Computed values

crystal, space group, case, theory, net Bader charge of one oxygen atom located 4.1 Å from the centre of the defect [e], net Bader charge of one oxygen atom located 4.5 Å from the centre of the defect [e]
monoclinic HfO2, P21/c, "Al on Hf's site next to Ba on Hf's site, charge -3", r2SCAN, -1.35, -1.35